GGA-PBEsol gives CuMo2Ti2 in I4/mmm, #139 a K0 of 182 GPa. HSE gives NbRhSn in F-43m, #216 a calculated smallest direct gap of 1.568 eV.